Calculated properties

[WC] Mg2Zn3Se5 (space group I-4m2) (remark: doubtful: it includes the strain energy of another functional's geometry): formation energy = -0.9 eV per atom
[DFT (LDA)] gallium-III: density of states within about 0.2 eV of the Fermi level = 0.345 states/eV per atom, mean Fermi velocity = 17.50 10⁵ m/s